DFT results

Q: What does r²SCAN give for La3Ge3Si (Imm2)?
A: The reflection dip wavelength λ_dip is 520 nm and the reflectance at the dip is 40 %.

Task: estimate the r2SCAN+rVV10 result for TiGeTe4 (Cmc21).
Answer: Ti 3d electron count per atom (filled states) 2.9, titanium 3d band centre (filled states only, valence band top at zero) -1.99 eV, Ge 4s electron count per atom (filled states) 1.6, germanium 4s band centre (filled states only, valence band top at zero) -8.30 eV, Ge 4p electron count per atom (filled states) 2.5 and Te 5s electron count per atom (filled states) 1.8